DFT results

crystal; symmetry; system; theory; remark; result
NbN; Fm-3m; under a constant hydrostatic tension of 2 GPa, in tension along [111], other stresses relaxed, stress and strain counted from the hydrostatic state; RPBE; in r2SCAN the structure is unstable, or nearly so, even before it's strained; "true tensile stress (at 45% tensile strain) 85.7 GPa; true tensile stress (at 47.5% tensile strain) 86.6 GPa; true tensile stress (at 50% tensile strain) 86.9 GPa; true tensile stress (at 52.5% tensile strain) 86.7 GPa; true tensile stress (at 55% tensile strain) 86.0 GPa; true tensile stress (at 57.5% tensile strain) 84.6 GPa"
amorphous Ga-Zn oxide (Ga:Zn = 2:1); -; "O atom (of a hydroxyl; neighbours Zn at 1.89 Å (which has 4 O), Zn at 1.89 Å (4 O); H at 0.992 Å; 0.99 Å from the defect) at interstitial H (charge +1; as a hydroxyl; nearest metals Zn at 2.3 Å, Ga at 2.4 Å, Zn at 2.5 Å, Ga at 2.7 Å and Ga at 3.2 Å)"; LAK on r²SCAN geometries; "such values missed their lab check; a learned potential made the glass; includes a lasting rearrangement of the glass"; "quadrupole coupling C_Q of ¹⁷O 5.51 MHz; field-gradient asymmetry η 0.71"
In-Ga-Zn oxide (amorphous, 1:1:2 metal atomic ratio); -; "O atom (neighbours Zn at 1.97 Å (which has 4 O), Zn at 1.97 Å (4 O), Ga at 2.00 Å (5 O), Zn at 2.08 Å (4 O); 2.56 Å from the defect) at an O vacancy (charge +2; the missing O was bonded to 4 Zn; nearest metals Zn at 1.9 Å, Zn at 2.2 Å, Zn at 2.4 Å, Zn at 2.7 Å and Zn at 2.9 Å)"; r2SCAN; "such values missed their lab check; a learned potential made the glass"; "quadrupole coupling C_Q of ¹⁷O 3.42 MHz; field-gradient asymmetry η 0.36"
bare alpha-Al2O3 (0001); -; O atom (bonded to C, and to Al of the surface) of intact adsorbed COS, coverage 0.73 per nm²; r²SCAN on r²SCAN+rVV10 geometries; -; "Bader charge of O (ground state) -1.28 e; Bader charge of O (with the core hole, counting its charge) -0.75 e; adsorbate's gain of Bader electrons with the core hole (which overstates the charge transfer) 0.27"
reaction TaCpN* + H* → TaN* + CpH* on N-terminated ε-TaN(10-11); -; -; harmonic transition-state theory on r²SCAN+rVV10//rev-vdW-DF2; "the same calculation in rev-vdW-DF2 missed its lab check on barriers; the saddle is only one stage's, and another may be higher; DFT didn't follow the whole path"; "log10 of the forward rate constant in s⁻¹ (200 °C, per site at unit coverages) -20.5; log10 of the forward rate constant in s⁻¹ (300 °C, per site at unit coverages) -14.7; log10 of the forward rate constant in s⁻¹ (400 °C, per site at unit coverages) -10.6; log10 of the backward rate constant in s⁻¹ (300 °C, per site at unit coverages) -1.5"
O vacancy near the interface of SiO2 on Si3N4 (model 2); -; 0.6 Å into the amorphous SiO2 from interface 1, at a site bonded to 2 Si; HSE06; "one site in one model; a metastable level; this method missed its lab check"; "transition level above valence band of amorphous Si3N4 (+2/+1) 0.83 eV; transition level below conduction band of amorphous Si3N4 (+2/+1) 3.61 eV; transition level above valence band of amorphous SiO2 (+2/+1) 3.57 eV; transition level below conduction band of amorphous SiO2 (+2/+1) 3.90 eV; transition level above valence band of amorphous Si3N4 (+1/0) 0.64 eV; transition level below conduction band of amorphous Si3N4 (+1/0) 3.81 eV"
(101)-oriented alpha-cristobalite SiO2 with a silanol number of 4.9 OH/nm2 (all single silanols); -; "reaction Y-O-H* + TiCl4 → Y-O-TiCl3* + HCl (next cycle's ligand exchange; following O-H* + YCp3 → O-Y(C5H5)2* + CpH and then O-Y(C5H5)2* + H2O → O-Y(C5H5)(OH)* + CpH and then O-Y(C5H5)(OH)* + H2O → O-Y(OH)2* + CpH; the grafted Y is bonded to three O and one OH of the surface), 1.63 nm² cell"; RPBE//r²SCAN+rVV10; "not checked against measurements; a surface group had already gained or lost an atom, unlike in the equation; the starting fragment isn't quite the equation's"; "adsorption energy before reaction (negative if bound) -0.80 eV; reaction energy (from the separated reactants to the separated products) -0.32 eV; reaction energy (from the separated reactants to the separated products, at the best site found) -0.70 eV; reaction energy (from the separated reactants to the adsorbed products, before desorption) -0.53 eV; desorption energy of the gaseous product 0.21 eV"
O3 adsorbed on Ru(0001) precovered with 1.3 dmpd per nm²; -; 1.59 nm² cell, dmpd: 2,4-dimethylpentadienyl; rev-vdW-DF2; "includes a transfer of charge that depends on the cell, and is probably overstated; an adsorbed state may be short-lived; only a state on top of the layer, and a chemisorbed one may have been missed; it may split as it lands"; "net Bader charge on the adsorbate -0.54 e; work function change on adsorption 0.96 eV; highest harmonic wavenumber of the adsorbate 1009 cm-1"
O-covered 4H-SiC(11-20) (bare starting surface, 7.5 O nm⁻²); -; reaction O(g) → O(surface), 1.07 nm² cell; HSE06//r²SCAN+rVV10; "r2SCAN+rVV10 missed its lab check on metals; a rebuilt layer, which a real surface needn't reach"; mean reaction energy (from zero up to this coverage) -6.98 eV
F_O defect in a-Ga-Zn-O (Ga/Zn = 1/5); -; at an O site originally bonded to Ga at 1.87 Å, Zn at 2.02 Å, Zn at 2.03 Å, Zn at 2.12 Å; HSE06; "a learned potential made the glass; not checked against measurements; one site in one model; includes a lasting rearrangement of the glass"; Fermi level, counted upwards from the conduction band minimum, at which the ion takes two electrons and parts into a neutral O vacancy and a distant ion (charge +1) 0.66 eV
atomic nickel adsorbed on suspended monolayer 2H-MoS2 subjected to 2% equibiaxial tension; -; -; rev-vdW-DF2; -; most stable charge with Fermi level in mid gap 0.00 e
wz-AlN:In,Lu with 8.33% In and 8.33% Lu as percentages of all cation sites; -; stress-free, one quasi-random Al40In4Lu4N48 cell, uniform polarization reversal through the layered hexagonal structure; r²SCAN+rVV10; -; "volume per cation site (at the transition state) 21.20 Å³; c/a ratio (at the transition state) 1.277; calculated band gap (at the transition state) 2.91 eV"
Si-F hydrolysis of Si(SiH3)3-F by H2O (halogen-etched Si cluster model, aqueous); -; 2 further explicit waters, in pure water, associative path; ωB97M-V/SMD//B3LYP-D4; this method missed its lab check; "Gibbs energy of the reactant complex relative to the separated reactants (25 °C) 17.6 kJ/mol; Gibbs energy of the first transition state relative to the separated reactants (Si-O forms, 25 °C) 71.9 kJ/mol; Gibbs energy of the first intermediate relative to the separated reactants (adduct, 25 °C) 66.9 kJ/mol; Gibbs energy of the second intermediate relative to the separated reactants (adduct, 25 °C) 78.9 kJ/mol; Gibbs energy of the third transition state relative to the separated reactants (Si-F breaks and 2 H transfers, 25 °C) 81.7 kJ/mol; Gibbs energy of the product complex relative to the separated reactants (25 °C) 32.9 kJ/mol"
(110)-oriented molybdenum with 7.2 × 10¹⁴ hydrogen atoms/cm² added to its bare surface; -; recoil ejection of MoH from the surface, kick along the outward normal to the group MoH as a whole with ligands that it shared with its neighbours, which has 10 Mo-Mo, 1 Mo-H and 2 H-Mo bonds to the surface and whose Mo lies 1.11 Å below the highest atom, 0.84 nm² cell at 0 K, one trajectory after a recoil of 8.089 eV, the departing fragment being the kicked atoms with any ligands that hung on them, less any that have broken away; r²SCAN molecular dynamics; -; "greatest force pulling the departing fragment back 3.09 eV/Å; rise of the departing fragment at the greatest force 0.46 Å"
first transition state in the aqueous cleavage of the Si-Cl bond of Si(SiH3)3-Cl (a cluster model of silicon after a halogen's etch) by HF; -; "2 further explicit waters, etchant at 1 mol/L, associative path; at this point: Si-F forms and H transfer"; ωB97M-V/SMD//B3LYP-D4; -; "Si-Cl Wiberg bond order (bond to the leaving group) 0.61; intrinsic atomic orbital charge on the central Si 0.28 e; intrinsic atomic orbital charge on the leaving Cl -0.50 e; Si-F Wiberg bond order (forming bond) 0.16"
interstitial hydrogen near the interface between nitrided SiO2 and 4H-SiC(11-20); -; 2.1 Å into the amorphous SiO2 from interface 1, bonded to 1 N at charge +1, bonded to 1 Si at charge -1; HSE06; "one site in one model; one charge is only metastable; its rebonding leaves an atom further out short of a bond; its depth differs with its charge; this method missed its lab check"; "transition level above valence band of 4H-SiC (+1/0) 3.69 eV; transition level below conduction band of 4H-SiC (+1/0) -0.56 eV; transition level above valence band of amorphous SiO2 (+1/0) 6.24 eV; transition level below conduction band of amorphous SiO2 (+1/0) 1.24 eV"
the gas-phase abstraction Ru(MeCp)2 + H → Ru(cyclo[C(CH2)CHCHCHCH])(MeCp) + H2; -; -; transition-state theory with Eckart tunneling on ωB97M-V//ωB97X-D3(BJ); not checked against measurements; "log10 of the rate constant in cm³ molecule⁻¹ s⁻¹ (100 °C, high-pressure limit) -14.6; log10 of the rate constant in cm³ molecule⁻¹ s⁻¹ (200 °C, high-pressure limit) -13.7; log10 of the rate constant in cm³ molecule⁻¹ s⁻¹ (300 °C, high-pressure limit) -13.0; log10 of the rate constant in cm³ molecule⁻¹ s⁻¹ (400 °C, high-pressure limit) -12.5"
a-InZnO (In:Zn = 1:5); -; "In atom (with a share of the trapped electrons; neighbours O at 2.03, 2.26, 2.27 and 2.37 Å; nearest metal Zn at 2.72 Å; 5.41 Å from the defect) at interstitial H (charge -1; as a hydroxyl; nearest metals Zn at 2.4 Å, Zn at 2.4 Å, Zn at 2.6 Å, Zn at 2.8 Å and In at 2.9 Å)"; LAK ΔSCF on r²SCAN geometries; "not checked against measurements; a learned potential made the glass; it may ionize in a larger cell; metals trap two of the electrons, and in HSE06 such forms are almost never as stable as charge +1; without the cell's charged background, about 0.2 eV higher per unit of positive charge"; core-level In 3d binding-energy shift (relative to its element's mean in the defect-free film) -0.80 eV
amorphous In-Ga-Zn oxide (In:Ga:Zn = 10:1:1); -; "O atom (bonded to 2 In and 1 Ga; to 3 In and 1 Ga without the defect; 3.21 Å from the defect) at an O vacancy holding two H (charge +2; as one H on metal and a hydroxyl; the missing O was bonded to 2 Ga and 1 Zn; nearest metals Ga at 1.8 Å, Zn at 1.9 Å, Ga at 2.8 Å, Ga at 3.2 Å and In at 3.5 Å)"; r2SCAN; "such values missed their lab check; a learned potential made the glass"; "quadrupole coupling C_Q of ¹⁷O 4.49 MHz; field-gradient asymmetry η 0.43"
hexagonal lanthanum oxide; -; Ni_La center, charge -2, spin 1/2, about C1 symmetry, nucleus: La with 7 O at 2.37 to 2.72 Å and 1 Ni at 3.02 Å, 3.02 Å from the atom with the most spin; DD-PBE0 on HSE06 geometries; "hardly checked against measurements for such a metal; the isotropic part lacks core polarization"; "isotropic ¹³⁹La hyperfine coupling a -5.50 MHz; axial ¹³⁹La hyperfine coupling b (A∥ = a + 2b) -0.64 MHz"
Si2Cl6* → 2 SiCl3* on Cl-precovered, Si-terminated CoSi2(111) (8.1 Cl nm⁻²); -; 1.12 nm² cell; r²SCAN+rVV10//rev-vdW-DF2; "the same calculation in rev-vdW-DF2 missed its lab check on clean surfaces' barriers; the barrier may be too high, as the path starts above the reactants' lowest state; the layer rearranges into a higher form than its reference, and a lower one may exist; only an estimate, as no saddle converged; further bonds break past the saddle"; energy of the transition state relative to the gas-phase reactant 5.78 eV
Sn atom occupying an Ni site in amorphous Ni60Nb40; -; mean over sites; r2SCAN; "not checked against measurements; a learned potential made the glass; only 1 site gave a value; sites were chosen for an easy hop of the host's atom"; "binding energy to a neighbouring Ni vacancy (positive if they attract) 0.29 eV; barrier to hop into a neighbouring Ni vacancy 0.19 eV"
In-Ga-Zn oxide (amorphous, 5:1:3 metal atomic ratio); -; "O atom (bonded to 4 In; to 3 In without the defect; 3.60 Å from the defect) at interstitial H (charge +1; as a hydroxyl; nearest metals In at 2.6 Å, In at 2.6 Å, In at 2.7 Å, In at 2.7 Å and In at 2.8 Å)"; LAK on r²SCAN geometries; "such values missed their lab check; a learned potential made the glass"; quadrupole coupling C_Q of ¹⁷O 2.70 MHz
AlGa3P4; No. 215; Ce_Ga center, an ordered alloy; DD-RSH-CAM; -; "distance from the Ce atom to its nearest neighbour, P (charge 0) 2.72 Å; displacement of the Ce atom from the lattice site (charge 0) 0.18 Å"
Mg-substituted InAlP2 (P-4m2, 12.5% of the Al sublattice, dopant concentration 1.4×10²¹ cm⁻³); -; ordered alloy, periodic array of neutral dopants, at the undoped r2SCAN lattice, no spin-orbit coupling; TASK on r²SCAN geometries; "not checked against measurements; the band edge that is followed isn't the host's outermost in this method"; calculated band gap of the undoped host 2.574 eV
monoclinic HfO2(-111) hydroxylated to 2.3 bridged and 2.3 terminal OH groups/nm²; -; Sn atom (bonded to 4 N, and to O of the surface) of intact adsorbed Sn(NMe2)4, coverage 0.76 per nm²; HSE06 ΔSCF on r²SCAN+rVV10 geometries; "not checked against measurements; at best metastable, as a reacted form is lower"; core-level Sn 3d5/2 binding-energy shift (relative to Sn bonded to 4 N in gaseous Sn(NMe2)4) -0.20 eV
IrCp(CO)2 adsorbed on Ir(211) precovered with 7.7 NH per nm²; -; 1.82 nm² cell; r²SCAN+rVV10//rev-vdW-DF2; "the same calculation in rev-vdW-DF2 missed its lab check on clean surfaces; an adsorbate's ring lies on the surface, and has nearly left its metal; a pose with a barely broken bond is lower; an adsorbed state may be short-lived; it may split as it lands"; change in adsorption energy from the clean surface (positive if weaker) 2.10 eV
Cu2O; Pn-3m; Cl on O's site next to Cl on O's site, charge -2; r2SCAN; such values missed their lab check; initial-state O 1s binding-energy shift from the perfect crystal (one atom 3.1 Å from the defect's centre) -1.36 eV
bixbyite indium oxide; No. 206; Mo_In-O_i pair, charge +3, on the In site with 6 O at 2.13 to 2.23 Å; r2SCAN; such values missed their lab check; "initial-state O 1s binding-energy shift from the perfect crystal (one atom 1.0 Å from the defect's centre) 3.71 eV; initial-state O 1s binding-energy shift from the perfect crystal (one atom 1.5 Å from the defect's centre) 4.07 eV; initial-state O 1s binding-energy shift from the perfect crystal (one atom 1.9 Å from the defect's centre) 2.35 eV; initial-state O 1s binding-energy shift from the perfect crystal (one atom 2.0 Å from the defect's centre) 1.93 eV; initial-state O 1s binding-energy shift from the perfect crystal (one atom 2.1 Å from the defect's centre) 1.57 eV; initial-state O 1s binding-energy shift from the perfect crystal (one atom 2.6 Å from the defect's centre) 1.84 eV"
Al,Gd-codoped polar orthorhombic (Pca2_1) HfO2 with Al on 6.25% and Gd on 6.25% of the cation sites and compensating vacancies on 3.12% of the O sites; -; stress-free, one quasi-random Hf28Al2Gd2O62 cell, single domain, axis 1 the long one and 3 along the polarization as counted from fluorite; PBEsol; "not checked against measurements; the polar phase is strongly distorted"; "elastic constant C11 279 GPa; elastic constant C22 388 GPa; elastic constant C33 379 GPa; elastic constant C23 125 GPa; elastic constant C13 85 GPa; elastic constant C12 112 GPa"
W on Hf's site near the interface of amorphous HfO2 on monolayer WSe2; -; 1.8 Å into the amorphous HfO2 from interface 1, at a site bonded to 5 O; HSE06+D3(BJ); "one site in one model; shallow levels aren't counted; includes a wider rearrangement of the stack"; "stable charge with the Fermi level at the VBM of monolayer WSe2 2 e; stable charge with the Fermi level at the CBM of monolayer WSe2 0.00 e"
AlSb; F-43m; recoiling Al atom, bonded to 4 Sb, 144-atom cell at 0 K, kicked about 3° off [-1-1-1], 68° from pointing at a bonded neighbour, on a line that passes 2.3 Å from the Sb atom 4.6 Å ahead, one trajectory after a recoil of 24.8 eV; HSE06 on r²SCAN geometries; "not checked against measurements; may depend on the cell's size, as an interstitial ended nearer an image of its vacancy; run without spin, though a magnetic state lies lower"; energy stored in the relaxed damage 5.26 eV